Simulation summary

PbAg2Se2 [P-3m1] was studied in HSE06, where its calculated minimum direct band gap equals 1.091 eV.